First-principles data

At the r2SCAN level, Sc4SiS2 (Cmcm) shows a shear modulus of 52 GPa and a Young's modulus of 132 GPa.
At the r2SCAN level, the (100) surface of L12 Mn3Ge (Pm-3m) shows a surface energy of 1.5 J/m2.
According to r2SCAN, Lu3Y (P63/mmc) has a volume of 30 Å³/atom.
At the r2SCAN level, the (115) face of Th-Pd-Cd compound Th4Pd15Cd (P4/mmm, No. 123) shows a work function of 4.0 eV.
At the diffusion Monte Carlo on cohesion (with LDA's fixed nodes) level, barium pyroselenite (P21/c, No. 14) shows a cohesive energy by diffusion Monte Carlo of 4.13 eV per atom.
According to r²SCAN+U, CaFeO(AsO4) (P212121) has a shear modulus of 47 GPa and a Young's modulus of 119 GPa.
At the an optimally tuned hybrid (PBE-based, with a spin-orbit correction) level, the aluminum tantalum oxide AlTa3O9 (P-6c2, No. 188) shows a calculated excess of the least direct gap over the band gap, by the optimally tuned hybrid of 0.19 eV.
At the HSE06 level, CsS3Br2 (P-1, No. 2) shows a calculated band gap of 2.9 eV.